Computed values

* Cs4RbAuO2Te (space group P4/mmm): DFT (PBEsol) lowest optical phonon at the zone centre (negative if imaginary) 26.16 cm⁻¹